When Fe1 Ir4 [C2/m] is calculated with LDA, the density of states within about 0.4 eV of the Fermi level is 0.996 states/eV per atom and the largest spin moment on one atom is 2.168 μB.
When PdAgZnAl [P42/mmc] is calculated with HSEsol (remark: doubtful), the density of states within about 0.4 eV of the Fermi level is 0.204 states/eV per atom.
We ran PBEsol on Pd4AgAu2 [C2/c] and found that its density of states within about 0.4 eV of the Fermi level is 1.067 states/eV per atom.
We ran PBEsol on Mn1 O6 Ru1 Sr2 [I4/m] (remark: not the ground state) and found that its density of states within about 0.4 eV of the Fermi level is 0.590 states/eV per atom, its spin polarisation near the Fermi level is 19.63 % and its largest spin moment on one atom is 2.252 μB.
We ran PBEsol+SOC on Ba1 Ca2 Cu1 O8 Si2 [P3̄m1] and found that its density of states within about 0.4 eV of the Fermi level is 0.182 states/eV per atom, its largest spin moment on one atom is 0.685 μB and its largest orbital moment on one atom, in size is 0.090 μB.
We ran SOGGA on C₁₈H₁₂AgS₁₂ [P1̄] and found that its density of states within about 0.4 eV of the Fermi level is 0.135 states/eV per atom.
We ran HISS on Fe1 Ta2 W1 [P4/mmm] (spins ferromagnetic) and found that its density of states within about 0.4 eV of the Fermi level is 0.486 states/eV per atom, its spin polarisation near the Fermi level is 23.44 % and its largest spin moment on one atom is 2.350 μB.
When MnRu2Li [R-3m] (at 12 GPa) is calculated with r2SCAN, the density of states within about 0.4 eV of the Fermi level is 0.885 states/eV per atom and the largest spin moment on one atom is 2.122 μB.
We ran r2SCAN on Co2 Nb1 [P6₃/mmc] (-1.5% uniaxial strain along [0001]) and found that its density of states within about 0.4 eV of the Fermi level is 1.311 states/eV per atom, its spin polarisation near the Fermi level is -12.16 % and its largest spin moment on one atom is 1.538 μB.
We ran r²SCAN-L on Hf1 In1 Rh1 Ru1 [P4/nmm] (remark: doubtful) and found that its density of states within about 0.4 eV of the Fermi level is 0.234 states/eV per atom.
We ran r²SCAN+rVV10 on MoVPt2Se8 [P2/m] (remark: doubtful) and found that its density of states within about 0.4 eV of the Fermi level is 0.414 states/eV per atom and its spin polarisation near the Fermi level is 51.07 %.
When VPbO2 [R-3m] (spins parallel) is calculated with LDA, the density of states within about 0.4 eV of the Fermi level is 0.742 states/eV per atom, the spin polarisation near the Fermi level is 87.60 % and the largest spin moment on one atom is 1.342 μB.
When Al3 B1 Co6 Y2 [P6̄m2] is calculated with PBEsol, the density of states within about 0.4 eV of the Fermi level is 0.980 states/eV per atom, the spin polarisation near the Fermi level is -17.94 % and the largest spin moment on one atom is 0.201 μB.
When Ge1 Ir1 V1 [P4̄2m] (on the lattice of TaIrGe) is calculated with optB86b-vdW, the density of states within about 0.4 eV of the Fermi level is 0.534 states/eV per atom.
When As3 Fe1 O7 [C222₁] is calculated with AM05 (remark: not the ground state), the density of states within about 0.4 eV of the Fermi level is 0.340 states/eV per atom, the spin polarisation near the Fermi level is -13.44 % and the largest spin moment on one atom is 1.518 μB.
We ran r2SCAN on Sn8GeC7 [P-4] and found that its density of states within about 0.4 eV of the Fermi level is 0.335 states/eV per atom.